First-principles data

MgRhIrSn (F-43m) | DFT-r2SCAN | mean Bader effective charge QB of Mg: 1.63 e | mean Bader effective charge QB of Rh: -0.88 e | mean Bader effective charge QB of Ir: -1.50 e | mean Bader effective charge QB of Sn: 0.75 e
C3H10N2O2 (Pna21) | r2SCAN+rVV10 | mean Bader effective charge QB of C: 0.95 e | mean Bader effective charge QB of H: 0.23 e | mean Bader effective charge QB of O: -1.31 e | mean Bader effective charge QB of N: -1.26 e
ZnInCrS4 (Imma) | DFT-r2SCAN | mean Bader effective charge QB of Zn: 0.99 e | mean Bader effective charge QB of In: 1.47 e | mean Bader effective charge QB of Cr: 1.44 e | mean Bader effective charge QB of S: -0.98 e
YbCuGe (P63/mmc) | DFT-r2SCAN | mean Bader effective charge QB of Yb: 1.51 e | mean Bader effective charge QB of Cu: -0.45 e | mean Bader effective charge QB of Ge: -1.06 e
CuAu5Bi4 (I4) | DFT-r2SCAN | mean Bader effective charge QB of Cu: 0.19 e | mean Bader effective charge QB of Au: -0.48 e | mean Bader effective charge QB of Bi: 0.55 e
CoPtF6 (R-3) | r2SCAN+U | mean Bader effective charge QB of Co: 1.62 e | mean Bader effective charge QB of Pt: 2.06 e | mean Bader effective charge QB of F: -0.61 e
Ba2MgZn4Al3 (P-4m2) | DFT-r2SCAN | mean Bader effective charge QB of Ba: 1.17 e | mean Bader effective charge QB of Mg: 1.34 e | mean Bader effective charge QB of Zn: -1.05 e | mean Bader effective charge QB of Al: 0.17 e
Mn4(P4O13)(PO4)(P2O7) (P-1) | r2SCAN+U | mean Bader effective charge QB of Mn: 2.02 e | mean Bader effective charge QB of P: 3.89 e | mean Bader effective charge QB of O: -1.47 e
C11H10N4 (P-1) | r2SCAN+rVV10 | mean Bader effective charge QB of C: 0.32 e | mean Bader effective charge QB of H: 0.07 e | mean Bader effective charge QB of N: -1.07 e
BaMn3Ge2 (P63/mmc) | DFT-r2SCAN | mean Bader effective charge QB of Ba: 1.23 e | mean Bader effective charge QB of Mn: 0.41 e | mean Bader effective charge QB of Ge: -1.23 e
Na5CuO2(OH)2 (Pnma) | DFT-r2SCAN | mean Bader effective charge QB of Na: 0.85 e | mean Bader effective charge QB of Cu: 0.34 e | mean Bader effective charge QB of O: -1.40 e | mean Bader effective charge QB of H: 0.49 e
TlTaBr6 (C2/c) | r2SCAN+rVV10 | mean Bader effective charge QB of Tl: 0.74 e | mean Bader effective charge QB of Ta: 2.31 e | mean Bader effective charge QB of Br: -0.51 e
Ta2NbPt (P42/mmc) | DFT-r2SCAN | mean Bader effective charge QB of Ta: 0.70 e | mean Bader effective charge QB of Nb: 0.75 e | mean Bader effective charge QB of Pt: -2.14 e
BaAl2Sn2 (Pnma) | DFT-r2SCAN | mean Bader effective charge QB of Ba: 1.31 e | mean Bader effective charge QB of Al: 1.18 e | mean Bader effective charge QB of Sn: -1.83 e
ZrCo2Zn20 (Fd-3m) | DFT-r2SCAN | mean Bader effective charge QB of Zr: 1.42 e | mean Bader effective charge QB of Co: -0.43 e | mean Bader effective charge QB of Zn: -0.03 e
Y2Ta4Al3N3 (C2/c) | DFT-r2SCAN | mean Bader effective charge QB of Y: 1.59 e | mean Bader effective charge QB of Ta: 0.87 e | mean Bader effective charge QB of Al: -0.39 e | mean Bader effective charge QB of N: -1.83 e
La3Rh4Si2 (C2/m) | DFT-r2SCAN | mean Bader effective charge QB of La: 1.48 e | mean Bader effective charge QB of Rh: -1.23 e | mean Bader effective charge QB of Si: 0.25 e
LaPt2B (P6222) | DFT-r2SCAN | mean Bader effective charge QB of La: 1.68 e | mean Bader effective charge QB of Pt: -0.94 e | mean Bader effective charge QB of B: 0.21 e
LiNpI6 (P-31m) | r2SCAN+rVV10 | mean Bader effective charge QB of Li: 0.90 e | mean Bader effective charge QB of Np: 1.84 e | mean Bader effective charge QB of I: -0.46 e
NaLi2ScBr6 (C2) | r2SCAN+rVV10 | mean Bader effective charge QB of Na: 0.88 e | mean Bader effective charge QB of Li: 0.91 e | mean Bader effective charge QB of Sc: 1.93 e | mean Bader effective charge QB of Br: -0.77 e
high-temperature LiTa3O8 (Pmma) | DFT-r2SCAN | mean Bader effective charge QB of Li: 0.91 e | mean Bader effective charge QB of Ta: 3.07 e | mean Bader effective charge QB of O: -1.26 e
C10H8CdN6Se2 (P21/c) | r2SCAN+rVV10 | mean Bader effective charge QB of Cd: 1.23 e | mean Bader effective charge QB of C: 0.60 e | mean Bader effective charge QB of N: -1.35 e | mean Bader effective charge QB of H: 0.10 e | mean Bader effective charge QB of Se: 0.00 e
ZnNiVO4 (Imma) | r2SCAN+U | mean Bader effective charge QB of Zn: 1.36 e | mean Bader effective charge QB of Ni: 1.33 e | mean Bader effective charge QB of V: 2.21 e | mean Bader effective charge QB of O: -1.22 e
C12H5Cl2N5O7 (P-1) | r2SCAN+rVV10 | mean Bader effective charge QB of C: 0.18 e | mean Bader effective charge QB of H: 0.16 e | mean Bader effective charge QB of O: -0.47 e | mean Bader effective charge QB of N: 0.14 e | mean Bader effective charge QB of Cl: -0.16 e
CoFe5(PO4)6 (R3) | r2SCAN+U | mean Bader effective charge QB of Co: 1.86 e | mean Bader effective charge QB of Fe: 2.05 e | mean Bader effective charge QB of P: 3.90 e | mean Bader effective charge QB of O: -1.48 e
Gd7CoI12 (P1) | r2SCAN+rVV10 | mean Bader effective charge QB of Gd: 1.54 e | mean Bader effective charge QB of Co: -2.45 e | mean Bader effective charge QB of I: -0.69 e
Nb3P2 (Pnma) | DFT-r2SCAN | mean Bader effective charge QB of Nb: 1.00 e | mean Bader effective charge QB of P: -1.50 e
Au5AlBi (P4/mmm) | DFT-r2SCAN | mean Bader effective charge QB of Au: -0.46 e | mean Bader effective charge QB of Al: 1.73 e | mean Bader effective charge QB of Bi: 0.60 e
LiUO2(PO4) (P-1) | DFT-r2SCAN | mean Bader effective charge QB of Li: 0.92 e | mean Bader effective charge QB of U: 3.14 e | mean Bader effective charge QB of P: 3.89 e | mean Bader effective charge QB of O: -1.32 e
Li2Cu3SbO8 (R-3) | DFT-r2SCAN | mean Bader effective charge QB of Li: 0.92 e | mean Bader effective charge QB of Cu: 1.34 e | mean Bader effective charge QB of Sb: 3.03 e | mean Bader effective charge QB of O: -1.11 e
Mn2TiTe4 (C2/m) | DFT-r2SCAN | mean Bader effective charge QB of Mn: 0.98 e | mean Bader effective charge QB of Ti: 1.43 e | mean Bader effective charge QB of Te: -0.85 e
La2Rh4Sn3 (Cmce) | DFT-r2SCAN | mean Bader effective charge QB of La: 1.46 e | mean Bader effective charge QB of Rh: -0.89 e | mean Bader effective charge QB of Sn: 0.22 e